r2SCAN meta-GGA run on Ac3AuO6 (P2/m) finished: nearest neighbours (Au–O) = 2.02 Å, nearest neighbours (Ac–O) = 2.42 Å